First-principles data

1. amorphous InGaZnO_x (In/Ga/Zn molar ratio 1/3/6), O atom (bonded to 2 Ga and 1 Zn; 3.42 Å from the defect) at an O vacancy holding one H (charge +1; as H on metal; the missing O was bonded to 1 Ga and 3 Zn; nearest metals Ga at 1.8 Å, Zn at 2.0 Å, Zn at 2.3 Å, Zn at 2.8 Å and Ga at 3.4 Å): LAK on r2SCAN geometries (remark: such values missed their lab check; a learned potential made the glass) oxygen-17 quadrupolar coupling C_Q 3.65 MHz
2. a-Al2O3 on a-InGaZnO4, O atom (bonded to 1 Zn at 1.93 Å, 2 Ga at 1.99 to 2.10 Å and 1 In at 2.14 Å; 2.4 Å from the defect's centre; 3.9 Å into the amorphous InGaZnO4 from the interface) at an O vacancy (charge 0; 3.9 Å into the amorphous InGaZnO4 from the interface) in a stack: PBEsol ΔSCF on HSE06 geometries (remark: atoms' shifts narrowly missed their lab check; one small model of the interface; includes a wider rearrangement of the stack) core-level shift (CLS) of O 1s from its mean binding energy inside the pristine (defect-free) amorphous InGaZnO4 -0.09 eV, oxygen 1s chemical shift excluding final-state screening, referred to the average photoemission line inside the amorphous InGaZnO4 film without the defect 0.08 eV, screening contribution to the O 1s binding-energy shift with respect to the average inside the a-InGaZnO4 without the defect -0.17 eV